Simulation summary

According to harmonic transition-state theory on optB88-vdW//rev-vdW-DF2, the reaction Al(acac)(CH3)2* → Al(CH3)2* + acac* on Ru(0001) (acac: acetylacetonate) (remark: the same calculation in rev-vdW-DF2 missed its lab check on barriers; only an estimate, as no saddle converged; further bonds break past the saddle) has a log10 of the reverse rate coefficient in s⁻¹ per surface site at 300 °C, for unit coverages of the reacting species of 10.1 and a base-10 logarithm of the reactive sticking coefficient at 300 °C of 0.0. At the harmonic transition-state theory on optB88-vdW//rev-vdW-DF2 level, the elementary step SiIOH* + * → SiOH* + I* on tetragonal MoSi2(112) with Si termination (remark: the same calculation in rev-vdW-DF2 missed its lab check on barriers; the surface itself rearranges) shows a log10 of the reverse rate coefficient in s⁻¹ per surface site at 300 °C, for unit coverages of the reacting species of 9.8. At the harmonic transition-state theory on r2SCAN+rVV10//rev-vdW-DF2 level, the reaction Mo(PhEt)2* → Mo(cyclo[C(CHCH3)CHCHCHCHCH])(PhEt)* + H* on Mo(110) precovered with 9.1 O per nm² (1.75 nm² cell, PhEt: ethylbenzene) (remark: the same calculation in rev-vdW-DF2 missed its lab check on clean surfaces' barriers) shows a log10 of the reverse rate coefficient in s⁻¹ per surface site at 300 °C, for unit coverages of the reacting species of -9.5. At the harmonic transition-state theory on RPBE//rev-vdW-DF2 level, Al(CH3)3Cl* dissociation into Al(CH3)2Cl* and CH3* on Rh(111) (remark: an earlier saddle may be higher) shows a log10 of the reverse rate coefficient in s⁻¹ per surface site at 300 °C, for unit coverages of the reacting species of 6.3.